DFT results

Formula & Symmetry & Method & Result \\
\hline
monoclinic thallium strontium bromide TlSrBr3 & P21/m, monoclinic & r²SCAN+rVV10 & d_NN(Sr–Br) 2.96 Å; d_NN(Tl–Br) 3.21 Å \\
hexagonal LaB3F12 & P63/m, hexagonal & r²SCAN & d_NN(B–F) 1.33 Å; d_NN(La–F) 2.46 Å \\
orthorhombic intermetallic YMg5Ir & Cmcm, orthorhombic & r²SCAN & d_NN(Mg–Ir) 2.72 Å; d_NN(Y–Ir) 2.93 Å; minimum Mg–Mg interatomic distance 3.02 Å \\
kasolite (PbUSiO6·H2O) & - & r²SCAN & d_NN(H–O) 0.97 Å; d_NN(Si–O) 1.62 Å; d_NN(U–O) 1.83 Å; d_NN(Pb–O) 2.34 Å \\
orthorhombic Ba6Si5N2 & Pmmn, orthorhombic & r²SCAN & d_NN(Si–N) 1.74 Å; minimum Si–Si interatomic distance 2.48 Å; d_NN(Ba–N) 2.67 Å; d_NN(Ba–Si) 3.16 Å \\
tetragonal rhodium platinum antimonide Rh2PtSb & P4/mmm, tetragonal & r²SCAN & d_NN(Rh–Pt) 2.79 Å; d_NN(Rh–Sb) 2.79 Å \\
cubic francium lead oxide Fr2Pb2O3 & I213, cubic & r²SCAN+rVV10 & d_NN(Pb–O) 2.17 Å; d_NN(Fr–O) 3.21 Å \\
hexagonal intermetallic HfCuIn & P63mc, hexagonal & r²SCAN & d_NN(Cu–In) 2.61 Å; d_NN(Hf–Cu) 2.78 Å \\